{"compound": "CdGa2SiO6", "space_group": "P-6m2, No. 187", "system": "on the lattice of CdIn2SiO6", "method": "RPBE", "calculated bandgap energy [eV]": 0.00}
{"compound": "Hf2ZrTi2S10", "system": "two-dimensional structure, +1% uniaxial strain in its plane, at right angles to a shortest lattice vector", "method": "PBEsol", "calculated bandgap energy [eV]": 0.53}